First-principles data

crystal	system	method	remark	result
aqueous Ge-O scission with the HF/H$_3$O⁺ pair as the etchant (Ge(OH)F$_2$-OGe(OH)$_3$ cluster for GeO$_2$)	with 3 extra water molecules treated explicitly, 1 mol L⁻¹ preassembled etchant, via an associative pathway	LC-ωPBE-D3(BJ)/SMD//B3LYP-D4	this method missed its lab check; the change with temperature is unreliable	common logarithm of the transition-state theory (TST) rate per bond per second with 1 molar pre-associated etchant at 80 °C 6.6
the aqueous cleavage of the Si-N bond of Si(OH)3-N(SiH3)2 (a cluster model of silicon nitride) by OH⁻	3 further explicit waters, etchant at 1 mol/L, associative path	DLPNO-CCSD(T)/CBS//B3LYP-D4 plus ωB97M-V/SMD solvation	this method missed its lab check; the change with temperature is unreliable; ωB97M-V's Si-N barriers are far below those from measured etch rates	log10(k$_{Eyring}$/s⁻¹) per bond at 80 °C with 1 mol/L etchant 2.4
the aqueous cleavage of the Si-Si bond of SiH3-SiH3 (a cluster model of silicon) by H3PO4	3 further explicit waters, etchant at 1 mol/L, direct path with no adduct	ωB97M-V/C-PCM//B3LYP-D4	this method missed its lab check; the change with temperature is unreliable	log10(k$_{Eyring}$/s⁻¹) per bond at 80 °C with 1 mol/L etchant -8.8; log10(k$_{Eyring}$/s⁻¹) per bond at 160 °C with 1 mol/L etchant -6.4
aqueous cleavage of the Si-O bond of Si(OH)2-O in the ring Si(OH)2O(Si(OH)2O) (a cluster model of strained SiO2) by acid hydrolysis with H3O⁺	associative attack at 1 molar etchant, with 3 more water molecules included explicitly	LC-ωPBE-D3(BJ)/SMD//B3LYP-D4	this method missed its lab check; the change with temperature is unreliable; the vibrations don't confirm a saddle; probably too high, as the hydronium must stay beside the bond	log10(k$_{Eyring}$/s⁻¹) per bond at 80 °C with 1 mol/L etchant 4.7; log10(k$_{Eyring}$/s⁻¹) per bond at 160 °C with 1 mol/L etchant 4.4
water-induced Si–O bond scission in aqueous SiF$_3$-OSi(OH)$_3$ (a molecular model of SiO$_2$)	associative pathway in pure water, 3 extra explicit H2O	LC-ωPBE-D3(BJ)/SMD//B3LYP-D4	this method missed its lab check; the change with temperature is unreliable	log10(k$_{Eyring}$/s⁻¹) per bond at 80 °C in pure water 6.9; log10(k$_{Eyring}$/s⁻¹) per bond at 160 °C in pure water 6.3
the aqueous cleavage of the Si-O bond of Si(OH)3-OCH3 (a cluster model of deposited SiO2) by water	3 further explicit waters, in pure water, associative path	DLPNO-CCSD(T)/CBS//B3LYP-D4 plus ωB97M-V/SMD solvation	this method missed its lab check; the change with temperature is unreliable	log10(k$_{Eyring}$/s⁻¹) per bond at 80 °C in pure water -3.0; log10(k$_{Eyring}$/s⁻¹) per bond at 160 °C in pure water -1.8
wet-etch step in which aqueous F⁻ breaks the Ga-O bond of the Ga$_2$O$_3$ cluster model Ga(OH)$_2$(H$_2$O)-OGa(OH)$_2$(H$_2$O)	3 extra explicit H2O, [etchant] = 1 M, incoming ligand coordinates to the metal first	LC-ωPBE-D3(BJ)/SMD//B3LYP-D4	this method missed its lab check; the change with temperature is unreliable; the metal has fewer neighbors than in many solids, so may react far more easily than its film; the metal may hold too few waters; ωB97M-V's barriers on metals are below measured ones; forms with a further bridge, which can be much lower, were left out	log10(k$_{Eyring}$/s⁻¹) per bond at 80 °C with 1 mol/L etchant 5.1
Si–C bond cleavage in the low-k organosilicate cluster model Si(OH)$_3$–CH$_3$ by OH⁻ with N(CH$_3$)$_4$⁺ in aqueous solution	with 3 extra water molecules treated explicitly, 1 mol L⁻¹ preassembled etchant, via an associative pathway	ωB97M-V/C-PCM//B3LYP-D4	this method missed its lab check; the change with temperature is unreliable; B3LYP-D4 and ωB97M-V disagree, so the saddle may be misplaced	common logarithm of the transition-state theory (TST) rate per bond per second with 1 molar pre-associated etchant at 80 °C -5.2